At the HSE06 level, a silicon-on-hafnium antisite neighboring a silicon-on-hafnium antisite in HfSiO4 [I4_1/amd, #141] (in its lowest form at each charge) (remark: it may have changed its form; not checked against measurements) shows a strain-induced shift in formation energy under -2% in-plane biaxial strain on (001), charge state q = 0 of -522 meV.